First-principles data

r2SCAN run on In2Ni [I4/mcm] (remark: without LO-TO splitting) finished: top optical phonon = 201 cm⁻¹